Simulation summary

## CaNi₂Ga [P6₃/mmc]
r2SCAN meta-GGA results
lattice parameter a: 4.099 Å
c: 9.767 Å
volumetric mass density: 5.310 g/cm^3
average nearest-neighbor distance: 2.483 Å
minimum atomic pair distance r_min: 2.388 Å

## Sc₂PbZrO₆ [Pmn2₁]
HSE06 hybrid DFT results
lattice parameter a: 7.904 Å
b-axis lattice constant: 5.776 Å
c: 5.462 Å

## In3Ga2Te5 [C2/m], Zn substituting for Ga, 1 in 6
GGA-PBEsol results
lattice parameter a: 7.352 Å
b-axis lattice constant: 4.248 Å
c: 17.54 Å
mean dopant–neighbour distance over the 6 closest atoms: 2.887 Å
volumetric strain based on volume per atom: -0.564 %

## InGa₅As₄Sb₂ [Pmm2], Ga-site Ge (Ge(Ga)) (site 3 of 5), 1 of 10 replaced
r2SCAN meta-GGA results
lattice parameter a: 4.226 Å
b-axis lattice constant: 4.161 Å
c: 17.71 Å
mean dopant–neighbour distance over the 4 closest atoms: 2.601 Å
volumetric strain based on volume per atom: 1.179 %